First-principles data

1. bare (111)-oriented aluminum surface, ordered monolayer of the alcohol C12H26O (R-OH → RO* + ½ H2, R = dodecyl), 4.84 molecules per nm², 1 per cell: BEEF-vdW on rev-vdW-DF2 geometries (remark: this kind of calculation missed its lab check; such changes were mostly too negative; a thicker slab binds a little more weakly) work function shift relative to the uncoated surface -2.22 eV
2. Ti(N(CH3)2)2Cl2 adsorbed on Si-terminated C54-TiSi2(111) precovered with 5.1 I per nm², 1.36 nm² cell: r2SCAN+rVV10//rev-vdW-DF2 (remark: the same calculation in rev-vdW-DF2 missed its lab check on clean surfaces) adsorption energy E_ads (negative = bound) -0.67 eV
3. 4H-SiC, complex of chlorine on the carbon site and vanadium on the silicon site, 4H polytype, charge +3, spin 1/2, on the quasi-cubic site of C and the quasi-cubic site of Si, about Cs symmetry, nucleus: Si with 4 C at 1.87 to 1.90 Å, 3.21 Å from the atom with the most spin, mean of 2 alike: HSE06 spin-up minus spin-down electron count in the atom's Voronoi cell 0.002 electrons, s contribution to the site's PAW-sphere spin magnetisation 0.001 electrons, p-projected spin magnetization within the atom's PAW sphere 0.001 electrons
4. α-cristobalite SiO2(101) with 4.9 Q³ silanols/nm², O atom (in C5H14OSbSiTe; bonded to C and Sb; accepting an H bond from O) of the adsorbed product of the step O-Sb(OEt)2* + Te(SiMe3)2 → O-Sb(OEt)(Te(SiMe3))* + SiMe3(OEt) (earlier: Sb(OEt)3 binds at O-H and loses OEt as EtOH), coverage 0.61 per nm²: PBEsol ΔSCF on r2SCAN+rVV10 geometries (remark: not checked against measurements; the product may have lower forms; less sure, as electrons probably drifted into a level that the hole pulls down) core-level O 1s binding-energy shift (relative to O bonded to C and Sb in gaseous Sb(OEt)3) 0.19 eV
5. K on Cu's site in amorphous Cu50Ta50, mean over sites: PBEsol on r2SCAN geometries (remark: the same calculation in r2SCAN missed its lab check; a learned potential made the glass; some hops differ from the host atom's; only 1 site gave a value; sites were chosen for an easy hop of the host's atom) relative activation energy for vacancy hopping vs Cu (barrier difference less binding) -0.69 eV
6. an O vacancy near the interface of monoclinic HfO2(001) on amorphous SiO2, 2.2 Å into the amorphous SiO2 from interface 1, total charge 0, reaction: among the atoms of Si-Si + NH3, a step that breaks Si-Si and N-H and forms Hf-O, Hf-N, Hf-O, Si-O and Si-H: HISS + transition-state theory with a kT/h prefactor (remark: one path at one site in one model; a more direct path may be much lower; not checked against measurements) log10(k_forward [s⁻¹]), ZPE included, at 125 °C 2.9, log10(k_forward [s⁻¹]), ZPE included, at 400 °C 7.2, log10 kr (s⁻¹, ZPE-corrected, T = 125 °C) -30.9, log10 kr (s⁻¹, ZPE-corrected, T = 400 °C) -12.8
7. Ge(111), with one H on each top Ge atom, reaction Ge-H* + ZnEt2 → Ge-ZnEt* + C2H6 (ligand exchange on a hydrogen-ended surface), 1.25 nm² cell: rev-vdW-DF2//r2SCAN+rVV10 (remark: not checked against measurements) binding energy before reaction (negative if bound) -0.36 eV, reaction energy from separated reactants to separated products -1.24 eV, ΔE_rxn from the separated reactants to the adsorbed products, prior to desorption -1.40 eV, E_des of the gaseous product 0.16 eV
8. sinoite (Si2N2O), point defect Mn_Si, charge +1, spin 1, about C1 symmetry, nucleus: Si with 1 O at 1.61 Å and 3 N at 1.71 to 1.77 Å, 3.07 Å from the atom with the most spin, mean of 2 alike: r2SCAN on HSE06 geometries (remark: the isotropic part lacks core polarization) isotropic HFCC of ²⁹Si -9.77 MHz, anisotropic ²⁹Si hyperfine constant b (A∥ = a + 2b) -1.17 MHz
9. Ga-site-doped GaSb (F-43m) with 5.5×10²⁰ Ca atoms per cm³ (3.12% of that sublattice), periodic array of neutral dopants, at the undoped r2SCAN+rVV10 lattice, lowest competing form, site symmetry -43m: r2SCAN (remark: not checked against measurements) energy above the ground-state defect configuration with 3m site symmetry 0.24 eV, average Ca nearest-neighbor distance 2.922 Å, Ca off-center displacement 0.00 Å
10. the reaction HCOOH* → CHOH* + O* on Mo(321) precovered with 1.2 C6H6 per nm², 1.67 nm² cell: rev-vdW-DF2 (remark: not checked against measurements) reaction energy at infinite separation of the adsorbed species -1.16 eV
11. amorphous In-Zn oxide (In:Zn = 2:1), O atom (bonded to 4 In; 2.32 Å from the defect) at an O vacancy (charge +2; the missing O was bonded to 3 In and 1 Zn; nearest metals In at 2.3 Å, Zn at 2.4 Å, In at 2.7 Å, In at 2.8 Å and In at 3.0 Å): HSE06 on r2SCAN geometries (remark: such values missed their lab check; a learned potential made the glass; includes a lasting rearrangement of the glass) C_Q (e²qQ/h) of ¹⁷O -2.28 MHz
12. amorphous In-Ga-O with In:Ga = 1:5, O atom (bonded to 1 In and 2 Ga; 2.60 Å from the defect) at interstitial H (charge -1; as H on metal; nearest metals In at 1.8 Å, In at 2.0 Å, Ga at 2.8 Å, Ga at 2.8 Å and In at 3.2 Å): r2SCAN (remark: not checked against measurements; a learned potential made the glass; usually not the lowest form at this charge; includes a lasting rearrangement of the glass; without the cell's charged background, about 0.2 eV higher per unit of positive charge; with the core hole its sign may differ) initial-state O 1s core-level shift (CLS) from the mean O binding energy in the defect-free film 0.11 eV, O 1s binding energy shift in the initial-state approximation, relative to the same atom without the defect 0.11 eV
13. Si(OEt)4 adsorbed on bare In0.5Ga0.5As(110), coverage 0.51 per nm², intact: r2SCAN+rVV10 (remark: the alloy is an ordered stand-in) shortest adsorbate–surface O–In distance 2.40 Å, shortest adsorbate–surface O–Ga distance 2.18 Å, largest change in C-O bond length on adsorption 0.044 Å, largest change in Si-O bond length on adsorption 0.037 Å
14. wurtzite GaN with Be on 16.7% of the cation sites and Zr on 16.7% of the cation sites, stress-free, one quasi-random Ga32Be8Zr8N48 cell, lowest unconstrained path found for polarization reversal in 48 formula units: r2SCAN+rVV10 transition-state volume per cation 22.98 Å^3, c/a ratio in the transition-state geometry 1.588, calculated band gap (at the transition state) 2.3 eV
15. 8-formula-unit SrZrO3 perovskite supercell with 1 Ga substituted for Zr and 1 F for O, lowest arrangement found, stress-free, space group P1: r2SCAN+rVV10 (remark: not checked against measurements) Δr_max(O) from the ideal site 0.50 Å, Δr_max(F) from the ideal site 0.38 Å
16. monoclinic ZrO2, C_O–Nb_Zr center, charge 0, spin 1/2, on the O site with 4 Zr at a mean 2.21 Å, about C1 symmetry, nucleus: C with 1 Nb at 2.01 Å and 3 Zr at 2.27 to 2.38 Å, part of the defect and with the most spin: PBEsol on HSE06 geometries (remark: this charge is never the stable one) isotropic ¹³C hyperfine coupling constant 32.8 MHz, axial component b of the carbon-13 hyperfine tensor (A∥ = a + 2b) 50.8 MHz, spin-up minus spin-down electron count in the atom's Voronoi cell 0.625 electrons
17. oxygen vacancy near the Al2O3/GaN(0001) interface, 1.1 Å into the amorphous Al2O3 from interface 2, the N face, (000-1), of GaN against Al2O3: HSE06 (remark: one site in one model; shallow levels aren't counted; a nearby site is lower; a lower state of another sort isn't counted; the defect moves or rebonds away from this site; a lower structure may be missing) stable charge state at the VBM of GaN 2 e, stable charge q at the GaN conduction-band edge Fermi level position 0.00 e
18. bare cubic TaN(100), distorted, surface Ta atom (bonded to 5 N, and to Ru of the adsorbate; level with the adsorbate-free surface's top heavy atom) beside intact adsorbed Ru(EtCp)2, coverage 0.65 per nm²: r2SCAN ΔSCF on r2SCAN+rVV10 geometries (remark: its lab check passed, but had no case like this; the thin slab distorts; the surface is metastable, as it has a lower form; a lower magnetic state wasn't used; partly dissociated, with a bond stretched by over 18%; the slab is probably too thin, so it may be 0.4 eV off; a bond of the surface opens) ΔEB(Ta 4f7/2) relative to the substrate line -0.07 eV, Ta 4f7/2 XPS shift due to initial-state effects, measured from the substrate's own peak -0.48 eV, core-hole screening contribution to the Ta 4f7/2 BE shift relative to the substrate signal 0.41 eV
19. bare (111)-oriented copper surface, Co atom (bonded to 4 C, and to 3 Cu of the surface; one of 2 alike) of intact adsorbed dicobalt hexacarbonyl tert-butylacetylene, coverage 0.67 per nm²: r2SCAN on r2SCAN+rVV10 geometries (remark: partly dissociated, with a bond stretched by over 18%) atoms-in-molecules (AIM) charge on Co in the ground state 0.47 e, Bader charge on Co in the core-hole state, including the charge of the hole 0.35 e, adsorbate's uptake of Bader electrons in response to core ionisation (overstates the charge transfer) 0.89, range of initial-state Co 2p3/2 core-level shifts among like atoms (max − min) 0.08 eV
20. alpha-quartz GeO2, N_O–N_O center, charge -1, spin 1/2, about C1 symmetry, nucleus: O with 2 Ge at 1.74 to 1.76 Å, 2.88 Å from the atom with the most spin: HSE06 (remark: this charge is never the stable one) p-projected spin magnetization within the atom's PAW sphere 0.003 electrons
21. ligand redistribution SiHCl(CH3)2(g) + SiH4(g) → SiH2ClCH3(g) + SiH3CH3(g): CCSD(T)//ωB97X-D3(BJ) (remark: not checked against measurements) H(products) − H(reactants) at 298 K 11.7 kJ mol⁻¹
22. zinc blende InAs (F-43m), point defect Bi_As, neutral: HSE06 (partly with r2SCAN force constants) + T-matrix (remark: not checked against measurements) frequency of the lowest phonon-scattering resonance, sharp or broad, determined from scattering phase shifts 1.3 THz
23. wurtzite AlN (P63mc), Mg on Al's site next to Ti on Al's site, charge -1, spin 1/2, about Cs symmetry, nucleus: N with 3 Al at 1.87 Å and 1 Ti at 2.09 Å, 2.09 Å from the atom with the most spin: r2SCAN on HSE06 geometries (remark: in a test radical the isotropic part was over 25% off the all-electron value) ¹⁴N isotropic hyperfine coupling constant -1.48 MHz, dipolar hyperfine coupling T of ¹⁴N (A∥ = A_iso + 2T) 1.20 MHz
24. gaseous AsOF, name: fluorooxoarsenic: binary-encounter-Bethe (BEB) theory on G0W0 levels//ωB97X-D3(BJ) (remark: this method missed its lab check) maximum total EI cross section 5.92 Å²
25. GaN(0001) at an Cl coverage of 3/4 relative to the outermost Ga atoms, recoil ejection of GaCl from the surface, kick along the outward normal to the group GaCl as a whole with ligands that it shared with its neighbours, which has 3 Ga-N, 1 Ga-Cl and 1 Cl-Ga bonds to the surface and whose Ga lies 2.12 Å below the highest atom, 1.05 nm² cell at 0 K, one trajectory after a recoil of 8.724 eV: r2SCAN molecular dynamics (remark: may be off, as the trajectory didn't conserve energy well) GaCl3 exit angle relative to the normal as it clears the surface 40 °, lateral KE of the ejected GaCl3 as it comes clear 0.31 eV, E_kin (rot. + vib.) of the outgoing GaCl3 as it escapes the surface 0.92 eV, total kinetic energy of the slab atoms at the moment the GaCl3 comes clear 0.83 eV, largest slab-atom displacement at the moment the ejected GaCl3 comes clear 1.28 Å
26. m-HfO2, Lu_Hf–Cu_i center, charge -1, spin 1/2, about C1 symmetry, nucleus: Hf with 7 O at 2.03 to 2.28 Å, 4.31 Å from the atom with the most spin: PBEsol on HSE06 geometries (remark: hardly checked against measurements for such a metal; this charge is never the stable one; the orbital term is left out, and may be large; the isotropic part lacks core polarization) ¹⁷⁷Hf isotropic hyperfine parameter a_iso 46.9 MHz, dipolar ¹⁷⁷Hf hyperfine coupling constant T (A∥ = a_iso + 2T) 1.36 MHz
27. cation-codoped polar orthorhombic ZrO2 containing Zn (6.25% of cation sites) and W (6.25% of cation sites), stress-free, one quasi-random Zr28Zn2W2O64 cell, uniform polarization reversal with the polar and spacer layers swapping roles: r2SCAN (remark: the same calculation in r2SCAN+rVV10 missed its lab check; another path to the same state is lower; real films switch at far lower fields) intrinsic switching field from the maximum slope of the energy path, forward 8.1 MV/cm, intrinsic Ec from the steepest slope of the path (backward) 5.6 MV/cm
28. Pb2ZrTiO6 (R3m), interstitial Pd, in the growth that favours it most, with chemical potentials relative to the elements of 0 eV for Pd: r2SCAN with HSE06 band edges (remark: a lower state may be missing; not checked against measurements) E_f(q = +4, EF = E_VBM) -3.44 eV, E_f(q = +3, EF = E_VBM) -2.49 eV, E_f(q = +2, EF = E_VBM) -1.54 eV, E_f(q = +1, EF = E_VBM) 0.61 eV, E_f(q = 0, EF = E_VBM) 2.95 eV, formation energy ΔEf with the Fermi level at the center of the bandgap 2.33 eV
29. intermetallic ScAl (Pm-3m), tin diffusion by exchange with a vacancy, starting from Sn on Sc's site and a vacancy of Sc, whose lowest pair has Sn moved to Al's site: RPBE on r2SCAN geometries (remark: not checked against measurements; the whole cell distorts, so it may depend on the cell's size; an upper bound; activation energies built on it missed their lab check) migration barrier in all three dimensions 1.33 eV, highest transition-state energy among the impurity hops, referenced to the ground-state impurity–vacancy complex 1.21 eV
30. the aqueous cleavage of the Ta-O bond of TaO(OH)2-OTaO(OH)2 (a cluster model of Ta2O5) by HF2⁻, 4 further explicit waters, etchant at 1 mol/L, a path on which the metal first binds the new group: B3LYP-D4/C-PCM (remark: this method missed its lab check; the metal has fewer neighbors than in many solids, so may react far more easily than its film; the metal may hold too few waters; ωB97M-V's barriers on metals are below measured ones; forms with a further bridge, which can be much lower, were left out) free energy difference at 25 °C between the two points that fix the ωB97M-V barrier (upper minus lower) 52.5 kJ mol⁻¹
31. aqueous [Pd(HSO4)(H2O)3]⁺, square planar, singlet, ligand bound by 1 sulfuryl O, protonated at sulfuryl O; ligand, in any protonation state: sulfate: ωB97M-V/SMD//B3LYP-D4 with no outer waters WBI(Pd–O), ligand sulfuryl group 0.36, minimum palladium–water Wiberg bond index 0.32, maximum palladium–water bond order (Wiberg) 0.34
32. Zr on Ru's site in amorphous Ru80P20, mean over sites: RPBE on r2SCAN geometries (remark: not checked against measurements; a learned potential made the glass; only 2 sites gave a value; sites were chosen for an easy hop of the host's atom) binding energy to a neighboring Ru vacancy (positive = attractive) 0.26 eV